one excess Ru atom in hydrogenated a-SiCN at 21 at.% H, charge +1, mean over cells' lowest sites by DFT-r2SCAN (remark: the glass is a bond-switching model; charge or spin leaves the guest in some cells; the guest binds to a flaw of the glass in some cells) -> net Bader charge of Ru 0.22 e
the reactant complex of the gas-phase ligand exchange Ir(CH3)F5 + Al(CH3)3 → Ir(CH3)2F4 + Al(CH3)2F, quartet by PW6B95-D3(BJ)//ωB97X-D3(BJ) (remark: not checked against measurements; strong spin-orbit coupling is left out) -> H_rel (298 K, separated reactants as zero) -269.9 kJ mol⁻¹